Within r2SCAN+rVV10, GeSi2Te5 (No. 14) is found to have a volume of 33 Å³ per atom.

AuBO2 (No. 119) was studied in DFT (r2SCAN), where its calculated least direct gap equals 1.30 eV.

CuPd5Ir2Mn4 (No. 123) was studied in DFT (r2SCAN), where its formation energy equals -0.2 eV per atom.

CuGeC (No. 143) was studied in DFT (r2SCAN), where its volume equals 16 Å³ per atom.

Mn3S4 (No. 65) was studied in r2SCAN+rVV10, where its formation energy equals -1.0 eV per atom.

Be3NiO (No. 115) was studied in DFT-PBEsol, where its volume equals 8 Å³ per atom.

Within DFT (r2SCAN), manganese tetraboride(101) (No. 58) is found to have a work function of 4.9 eV.

Within DFT (r2SCAN), NbSc2MgO5N (No. 1) is found to have a magnetic moment of 0.0 μB per atom.

Within r2SCAN+rVV10, AlMn3As3 (No. 136) is found to have a volume of 21 Å³ per atom.

Within r2SCAN+rVV10, Cu3PSe2S2 (No. 31) is found to have a density of 4.99 g/cm³, an energy above competing phases of 19 meV/atom and a cohesive energy of 3.71 eV/atom.

Co2YLuC2 (No. 115) was studied in DFT (r2SCAN), where its largest atomic moment equals 1.28 μB, its magnetisation equals 0.00 T, its size of the spin polarisation at Fermi level equals 0.00 % and its lead of parallel spins over the best other order equals -52 meV per magnetic atom.

NdHfAl2 (P63/mmc) was studied in DFT (r2SCAN), where its density equals 7.15 g/cm³, its energy above competing phases equals 49 meV/atom and its states at Fermi level equals 0.75 per eV per atom.